{"formula": "Sn3SiC4", "sg": "P-43m", "case": "+2.4% biaxial strain parallel to (001)", "xc": "PET-OMat-S (machine-learned potential)", "volume per atom [Å3/atom]": 15.1}
{"formula": "SnGeSi2O8", "sg": "P2/m", "case": "+2.4% biaxial strain parallel to (001)", "xc": "HSE06@PBE", "calculated E_gap [eV]": 3.66}
{"formula": "Ba3HfTi2O9", "sg": "P4/mmm", "case": "+2% uniaxial strain along [001]", "xc": "DFT-PBE", "volume per atom [Å3/atom]": 13.8}
{"formula": "KEuHfNbO6", "sg": "F-43m", "xc": "PBE+U", "average electron effective mass [mₑ]": 0.45}